Simulation summary

compound; functional; energy referenced to the starting point [eV]
Si: silicon with 1 C and 2 Si added, in charge state +2, structure 3d76c9; PBEsol; -0.96